## amorphous ternary oxide containing gallium and zinc in a mole ratio of 5 to 1, H atom (neighbours Zn at 1.73 Å (which has 3 O), Ga at 1.81 Å (3 O); nearest O at 2.55 and 2.77 Å) at an O vacancy holding one H (charge 0; as H on metal; the missing O was bonded to 2 Ga and 1 Zn; nearest metals Ga at 1.6 Å, Ga at 1.9 Å, Zn at 2.3 Å, Ga at 3.0 Å and Ga at 3.3 Å)
HSE06 on r2SCAN geometries results
remark: not checked against measurements; a learned potential made the glass; this form is never the stable one in HSE06
Fermi contact term of the ¹H hyperfine interaction: 262 MHz
A_min(¹H) (hyperfine principal value of smallest magnitude): 256 MHz
intermediate-magnitude principal value of the ¹H hyperfine tensor: 257 MHz
¹H hyperfine coupling tensor principal component (largest in magnitude): 273 MHz

## a-InGaZnO (In:Ga:Zn = 1:1:2), H atom (neighbours In at 1.80 Å (which has 5 O); nearest O at 2.41 and 2.67 Å) at an O vacancy with one H 4.0 Å away (charge 0; as H on metal; the missing O was bonded to 2 In and 2 Zn; the metals nearest to the vacant site are Ga at 1.8 Å, In at 2.0 Å, Zn at 2.1 Å, Zn at 2.8 Å and Zn at 3.3 Å)
LAK on r2SCAN geometries results
remark: not checked against measurements; a learned potential made the glass; this form is never the stable one in HSE06
Fermi contact term of the ¹H hyperfine interaction: 12.7 MHz
A_min(¹H) (hyperfine principal value of smallest magnitude): 11.4 MHz
intermediate-magnitude principal value of the ¹H hyperfine tensor: 12.2 MHz
¹H hyperfine coupling tensor principal component (largest in magnitude): 14.5 MHz